With r²SCAN, we obtain for a zinc-for-magnesium substitution (Zn_Mg) in MgRh2Si [P4/mmm, no. 123] (1 out of 8) a lattice constant a of 2.912 Å, a lattice constant c of 6.398 Å, a mean distance from the doped site to its 14 nearest neighbours of 2.845 Å and a change in volume per atom of -0.473 %.
With r2SCAN+D3(BJ), we obtain for an iodine-for-tellurium substitution (I_Te) (site 2 of 4) in ordered Hf0.5Ti0.5Te2 [P-3m1, no. 164] (1 out of 24) a lattice constant a of 3.883 Å, a lattice constant c of 26.72 Å, a mean distance from the doped site to its 3 nearest neighbours of 2.930 Å and a change in volume per atom of 1.575 %.
With r²SCAN, we obtain for Mg4AuSn [R-3m] a lattice constant a of 4.649 Å and a lattice constant c of 22.86 Å.
Calculations on N4Nb2TaTi [P4mm, no. 99] with r²SCAN yield a lattice constant a of 3.059 Å, a lattice constant c of 8.924 Å, a density of 9.360 g/cm³, a mean distance to the nearest neighbour of 2.163 Å and a shortest distance between two atoms of 2.144 Å.
Calculations on AlGa7N5P3 [Pm, no. 6] with r²SCAN yield a lattice constant a of 5.638 Å, a lattice constant b of 3.415 Å and a lattice constant c of 11.89 Å.
Calculations on CaCu2Mg2 [I4/mmm, no. 139] with r²SCAN yield a lattice constant a of 4.192 Å and a lattice constant c of 11.63 Å.
With r²SCAN, we obtain for a chlorine-for-phosphorus substitution (Cl_P) (site 1 of 3) in tetragonal P2Zn3 (1 out of 16) a lattice constant a of 8.096 Å, a lattice constant c of 11.31 Å, a mean distance from the doped site to its 4 nearest neighbours of 2.618 Å and a change in volume per atom of 1.371 %.
Calculations on ordered PbS0.2Se0.8 [Immm, no. 71] with HSE06 yield a lattice constant a of 4.331 Å, a lattice constant b of 6.132 Å, a lattice constant c of 21.67 Å, a density of 7.986 g/cm³, a mean distance to the nearest neighbour of 3.046 Å and a mean distance from Se to its 6 nearest neighbours of 3.075 Å.
With r²SCAN, we obtain for Hf2InZn [P4/mmm, no. 123] a lattice constant a of 3.067 Å, a lattice constant c of 8.288 Å, a density of 11.44 g/cm³, a mean distance to the nearest neighbour of 2.920 Å and a shortest distance between two atoms of 2.871 Å.
Calculations on GaLa [C2/c, no. 15] with r²SCAN yield a lattice constant a of 4.601 Å, a lattice constant b of 11.47 Å and a lattice constant c of 4.251 Å.
With r²SCAN, we obtain for a tungsten-for-rhenium substitution (W_Re) in F6NaRe [Fm-3m, no. 225] (1 out of 4) a lattice constant a of 8.307 Å and a change in volume per atom of 0.121 %.
Calculations on AgCu2O4 [P-1, no. 2] with GGA-PBEsol yield a lattice constant a of 4.098 Å, a lattice constant b of 4.119 Å and a lattice constant c of 5.235 Å.